Simulation summary

* cubic LaFe3O4 [Pm-3n]: HSE06 hybrid DFT atomic volume 12.5 Å³ per atom
* SnPt4S10 [C2/m], at 3 GPa: PET-OMAD-S+D3(BJ) (machine-learned potential) atomic volume 16.4 Å³ per atom